Calculations on a (110)-oriented LiMg2Ag surface in Fm-3m, #225 (9.4 Å thick) with PBE yield an average nearest-neighbor distance of 2.841 Å, a separation of the film's two opposite outermost atomic planes of 7.420 Å and a minimum nearest-neighbour distance of 2.782 Å.